First-principles data

Q: What does SCAN give for Pd₄MgSr₂Sb₃ in P-4m2?
A: The electronic density of states near the Fermi level (within about 0.2 eV) is 0.396 states/eV per atom.

Q: What does AM05 give for Li₂IrMg in I4/mmm (remark: doubtful: the k-mesh, or the interpolation on it, may be too coarse)?
A: The electronic density of states near the Fermi level (within about 0.2 eV) is 0.479 states/eV per atom and the average vF is 4.444 10⁵ m/s.

Task: estimate the rMS-RPBEl result for Al₄CuIr₂ in R-3m ((0001) in-plane biaxial strain of +0.5%).
Answer: electronic density of states near the Fermi level (within about 0.2 eV) 0.249 states/eV per atom

Q: What does r²SCAN give for tin carbide in Fm-3m?
A: The electronic density of states near the Fermi level (within about 0.2 eV) is 0.395 states/eV per atom, the average vF is 6.589 10⁵ m/s and the total-energy difference E − E_R3m is 527.2 meV atom⁻¹.

Q: What does LDA+U give for UAgCu4 in F-43m (remark: not the ground state)?
A: The electronic density of states near the Fermi level (within about 0.2 eV) is 2.266 states/eV per atom, the spin polarisation near the Fermi level is 85.72 % and the largest on-site spin moment is 1.349 μ_B.

Q: What does PBEsol+SOC give for GaRe₅ in Cmmm (with the lattice vectors of Mn₅Ga)?
A: The electronic density of states near the Fermi level (within about 0.2 eV) is 0.588 states/eV per atom.

Task: estimate the HSE result for NbHfSe₂Te₂ in C2/m.
Answer: electronic density of states near the Fermi level (within about 0.2 eV) 0.337 states/eV per atom

Task: estimate the LDA result for TiMo3W2PtIr in Pm.
Answer: electronic density of states near the Fermi level (within about 0.2 eV) 0.976 states/eV per atom

Q: What does LDA give for MnFe₂ in Cmcm?
A: The electronic density of states near the Fermi level (within about 0.2 eV) is 1.555 states/eV per atom, the VRH shear modulus G is 179.1 GPa, the aggregate Young's modulus Y (VRH) is 457.5 GPa, the Poisson's ratio νH in the Hill approximation is 0.277, the polycrystalline longitudinal sound velocity is 7.833 km s⁻¹ and the S-wave velocity of the polycrystalline material is 4.351 km s⁻¹.

Q: What does GGA-PBEsol give for AlIr₂Mn in P4/mmm?
A: The electronic density of states near the Fermi level (within about 0.2 eV) is 0.447 states/eV per atom, the average vF is 2.885 10⁵ m/s, the spin polarisation near the Fermi level is 93.91 % and the largest on-site spin moment is 3.345 μ_B.

Q: What does GGA-PBEsol give for MgPtNiIn in F-43m (+2% uniaxial strain along [111], other dimensions held)?
A: The electronic density of states near the Fermi level (within about 0.2 eV) is 0.521 states/eV per atom, the average vF is 6.573 10⁵ m/s, the elastic strain energy is 3.960 meV atom⁻¹ and the uniaxial stress (+ tensile, − compressive) is 4.315 GPa.

Task: estimate the mTASK result for Sr4Au3Sb in I4/mmm.
Answer: electronic density of states near the Fermi level (within about 0.2 eV) 0.466 states/eV per atom